Simulation summary

We ran hybrid DFT (HSE06) on VMoSi2Ge2 (Aem2) and found that its longitudinal speed of sound in a polycrystal is 7.407 km/s, its transverse speed of sound in a polycrystal is 4.565 km/s and its elastic Debye temperature is 626.6 K.
We ran hybrid DFT (HSE06) on a (001)-oriented surface of Fe2PdNi6 (C2/m) (slab thickness = 21.4 Å) and found that its density of states within about 0.2 eV of the Fermi level is 0.341 states/eV per atom, its spin polarisation near the Fermi level is -36.93 % and its largest spin moment on one atom is 3.459 μB.